Simulation summary

melt-quenched amorphous 85.1TiO2·11.5Nb2O5·3.4Ta2O5 by r²SCAN+rVV10 (remark: a learned potential made the glass) -> harmonic heat capacity (100 K) 0.214 J/(g K), harmonic heat capacity (150 K) 0.343 J/(g K), harmonic heat capacity (200 K) 0.445 J/(g K), harmonic heat capacity (250 K) 0.522 J/(g K), harmonic heat capacity (300 K) 0.578 J/(g K), harmonic heat capacity (400 K) 0.652 J/(g K)
melt-quenched amorphous Ge23Se53S24 by r²SCAN+rVV10 (remark: a learned potential made the glass) -> harmonic heat capacity (100 K) 0.233 J/(g K), harmonic heat capacity (150 K) 0.288 J/(g K), harmonic heat capacity (200 K) 0.319 J/(g K), harmonic heat capacity (250 K) 0.337 J/(g K), harmonic heat capacity (300 K) 0.347 J/(g K), harmonic heat capacity (400 K) 0.359 J/(g K)